ZnSiTe$_3$ [C2/m, #12] was studied in DFT-r2SCAN, where its net magnetization equals 0.00 μB/atom.
Measurements on TiBr2 (P-3m1) find a density of 4.66 g/cm³ (CdI2 type, X-ray diffraction). TiBr$_2$ (titanium dibromide) [P$\bar{3}$m1, #164] was studied in r²SCAN+U+rVV10, where its crystal density equals 4.23 g/cm³ and its E$_{compound}$ − E$_{competing}$ phases equals -86 meV atom⁻¹.
Within r²SCAN+U, KCoCrF$_6$ [F$\bar{4}$3m, #216] is found to have a largest site-resolved magnetic moment of 2.65 μ_B, a net magnetization of 0.57 T and an energy by which FM order is favored over the best competing order of 9.3 meV per magnetic atom.
In experiments on AlO(OH) (Pnma), the formation enthalpy is -1998.9 kJ/mol for Al2O3(H2O) (diaspore, 298 K). alpha-aluminum oxyhydroxide was studied in r²SCAN+rVV10, where its enthalpy of formation equals -2.55 eV atom⁻¹.
Na2ThF6 [P-3] was studied in DFT-r2SCAN, where its bulk elastic modulus equals 50 GPa.
Within DFT-r2SCAN, MnAuGa [P$\bar{6}$2m, #189] is found to have a net magnetization of 1.41 μB/atom.
Within DD-r²SCANH, NaLi$_4$F$_5$ [I4/mmm, #139] is found to have a calculated band gap of 14.62 eV.
Ba$_3$Fe$_2$O$_7$ [Cmce, #64] was studied in r²SCAN+U, where its E$_{compound}$ − E$_{competing}$ phases equals 18 meV atom⁻¹.
Within DFT-PBEsol, VMn2H2 [P-3m1] is found to have a largest site-resolved magnetic moment of 1.31 μ_B, a net magnetization of 0.00 T, an absolute DOS spin polarization at E$_F$ of 0.0 % and an energy by which FM order is favored over the best competing order of -55 meV per magnetic atom.
Within DFT-r2SCAN, ZrCuZn [Imma] is found to have a largest site-resolved magnetic moment of 0.76 μ_B, a net magnetization of 0.32 T, an absolute DOS spin polarization at E$_F$ of 4 % and an energy by which FM order is favored over the best competing order of 39 meV per magnetic atom.
Within DFT-r2SCAN, KAgFe$_2$Te$_4$ [P2, #3] is found to have a crystal density of 4.81 g/cm³, an E$_{compound}$ − E$_{competing}$ phases of 44 meV atom⁻¹ and a cohesion energy of 3.09 eV atom⁻¹.
Within r²SCAN+U, V$_2$OF$_5$ [C2, #5] is found to have a crystal density of 3.55 g/cm³ and an E$_{compound}$ − E$_{competing}$ phases of 13 meV atom⁻¹.
Within r²SCAN+rVV10, TlAgCd2Se4 [I-42m] is found to have an average volume per atom of 28.6 A^3/atom.
Within r²SCAN+rVV10, Nb$_3$C$_{14}$Te$_6$ [P3, #143] is found to have an enthalpy of formation of -0.18 eV atom⁻¹.
zinc-blende CdTe [F-43m] was studied in a fit to the RPA's screening (on r²SCAN's bands), where its range-separation parameter μ equals 1.14 Å⁻¹.
Within DFT-PBE, EuBi$_2$O$_4$Cl [P4/mmm, #123] is found to have a largest site-resolved magnetic moment of 6.01 μ_B, a net magnetization of 0.00 T and an energy by which FM order is favored over the best competing order of -6 meV per magnetic atom.
Within r²SCAN linear response, CoMnS$_2$ [Pmc2$_1$, #26] (transition: Curie) is found to have a Curie-Weiss temperature from linear response of -937 K.
CuGaF6 [P321] was studied in DFT-PBE, where its crystal density equals 4.52 g/cm³, its E$_{compound}$ − E$_{competing}$ phases equals 46 meV atom⁻¹ and its cohesion energy equals 3.56 eV atom⁻¹.
MnFeF6 [C2/c] was studied in r²SCANh, where its calculated band gap equals 2.11 eV.
Within DFT-r2SCAN, MnFeS$_2$ [Pmc2$_1$, #26] is found to have an enthalpy of formation of -0.80 eV atom⁻¹.
Rb$_3$LuF$_6$ [P2$_1$/c, #14] was studied in DFT-r2SCAN, where its enthalpy of formation equals -3.55 eV atom⁻¹.
Within DFT-r2SCAN, Au3Cd3Ga [R3c] (no spin) is found to have a calculated band gap of 0.00 eV.
Within DFT-r2SCAN, ZnCrSe$_2$ [I$\bar{4}$2d, #122] is found to have a crystal density of 4.86 g/cm³, an E$_{compound}$ − E$_{competing}$ phases of 150 meV atom⁻¹, a cohesion energy of 3.14 eV atom⁻¹ and a D(E$_F$) of 0.37 per eV per atom.
Within DFT-r2SCAN, LiMn2S3 [Cmc21] is found to have an average volume per atom of 20.7 A^3/atom.
Within r²SCAN+U, Cr2SiO7 [P1] (remark: the magnetic order is undecided) is found to have a net magnetization of 0.20 μB/atom.
Within r²SCAN+U+rVV10, Br$_2$FW [Cmcm] is found to have a crystal density of 5.89 g/cm³ and an E$_{compound}$ − E$_{competing}$ phases of 69 meV atom⁻¹.
Within DFT-PBE, BaMoO$_2$F [P4/mmm, #123] is found to have a largest site-resolved magnetic moment of 1.21 μ_B, a net magnetization of 0.00 T, an absolute DOS spin polarization at E$_F$ of 0.0 % and an energy by which FM order is favored over the best competing order of -81 meV per magnetic atom.
When HfO2 (monoclinic, P21/c) is measured, the cohesive energy is 7.6959 eV per atom (0 K). When HfO2 (phase not stated) is measured, the density is 10.2 g/cm³. Within DFT-PBE, HfO$_2$ (hafnium oxide) [Pbcn, #60] is found to have a crystal density of 9.28 g/cm³ and a cohesion energy of 7.66 eV atom⁻¹.
Fe$_2$OBr$_4$ [C2/m, #12] was studied in r²SCAN+U+rVV10, where its crystal density equals 3.51 g/cm³ and its E$_{compound}$ − E$_{competing}$ phases equals 133 meV atom⁻¹.
Cs$_2$PdF$_4$ [I4/mmm, #139] was studied in DFT-r2SCAN, where its crystal density equals 5.28 g/cm³, its E$_{compound}$ − E$_{competing}$ phases equals 13 meV atom⁻¹ and its cohesion energy equals 3.65 eV atom⁻¹.
Within DFT-r2SCAN, NiMnO(PO$_4$) [C2/c, #15] is found to have a largest site-resolved magnetic moment of 3.32 μ_B, a net magnetization of 0.27 T and an energy by which FM order is favored over the best competing order of -15 meV per magnetic atom.
Within DFT-HSE06, LiAuI$_4$ [Pc, #7] is found to have a calculated lowest direct bandgap of 1.12 eV.